Computed values

## Hf₃Zn₁₁(031) surface (space group Immm)
r²SCAN results
specific surface energy: 1.6 J/m²

## Mn₂CuIn(100) surface (space group F-43m)
r²SCAN results
specific surface energy: 1.2 J/m²

## ThCr₂Si₂C(101) surface (space group P4/mmm)
r²SCAN results
specific surface energy: 1.8 J/m²

## TaMnAl(001) surface (space group Imma)
r²SCAN results
specific surface energy: 2.7 J/m²

## RuIr₂O₆(110) surface (space group P4₂/mnm)
r²SCAN results
specific surface energy: 1.6 J/m²

## V₃SnC(310) surface (space group Pm-3m)
r²SCAN results
specific surface energy: 2.0 J/m²

## CoPd₅Si₂(10-1) surface (space group P-1)
r²SCAN results
remark: perhaps lowered by a distortion
specific surface energy: 1.5 J/m²

## Be23Si5N22 (space group Pmm2), (010) surface
r²SCAN results
specific surface energy: 1.8 J/m²

## AlCrO₂(01-18) surface (space group R-3m)
r²SCAN results
specific surface energy: 1.8 J/m²

## Th2Co2In (space group P4/mbm), (201) surface, no spin
r²SCAN results
specific surface energy: 1.1 J/m²

## FeBe₂(111) surface (space group Fd-3m)
r²SCAN results
specific surface energy: 2.8 J/m²

## Ti2Fe3Al (space group P63/mmc), (11-21) surface
r²SCAN results
specific surface energy: 2.5 J/m²

## Mn₂IrPt(010) surface (space group Cmmm)
r²SCAN results
specific surface energy: 2.6 J/m²

## LiZnP (space group F-43m), (110) surface
r²SCAN results
specific surface energy: 0.7 J/m²

## MoCrRu₄ZnAl(101) surface (space group P4/mmm)
PBEsol results
specific surface energy: 3.0 J/m²

## Bi2ZnO6 (space group P42/mnm), (201) surface
r²SCAN results
specific surface energy: 0.8 J/m²

## Ba₄TiIr₂O₁₂(0001) surface (space group R-3m)
r²SCAN results
specific surface energy: 0.3 J/m²

## NdCoSi(112) surface (space group I4₁md)
r²SCAN results
specific surface energy: 1.3 J/m²

## Co₂ZnSi(103) surface (space group P4/mmm)
r²SCAN results
specific surface energy: 2.0 J/m²

## La₂Pd₁₇(0001) surface (space group R-3m)
r²SCAN results
specific surface energy: 1.5 J/m²

## SrCd₂Sb₂(01-11) surface (space group P-3m1)
r2SCAN+rVV10 results
specific surface energy: 0.5 J/m²

## NaCr₂W₂OF₁₁(111) surface (space group C2)
r2SCAN+U results
remark: may be polar
specific surface energy: 0.8 J/m²

## CsRb₂As(331) surface (space group Fm-3m)
r²SCAN results
remark: perhaps lowered by a distortion
specific surface energy: 0.2 J/m²

## Mn2Ir (space group Cmcm), (001) surface
r²SCAN results
specific surface energy: 2.2 J/m²

## Fr3KPt2BiSb3 (space group Pm), (20-1) surface
r2SCAN+rVV10 results
remark: may be polar
specific surface energy: 0.3 J/m²

## Ca₄TiAs₄(110) surface (space group P-43n)
r²SCAN results
specific surface energy: 1.1 J/m²

## ScMnCoSi₂(103) surface (space group P4/nmm)
r²SCAN results
specific surface energy: 1.7 J/m²

## KNiC₁₃NF₄(001) surface (space group P1)
r2SCAN+rVV10 results
specific surface energy: 0.2 J/m²

## Mn₂Fe₅(-111) surface (space group P-1)
r²SCAN results
specific surface energy: 2.2 J/m²

## K₈LiV₄Mn₃H₂₄(310) surface (space group Pm-3m)
r2SCAN+rVV10 results
specific surface energy: 0.7 J/m²

## VN (space group P-62m), (20-21) surface
r²SCAN results
specific surface energy: 2.8 J/m²

## Sc₂Be₃C₃(10-10) surface (space group P6₃/mmc)
r²SCAN results
specific surface energy: 2.3 J/m²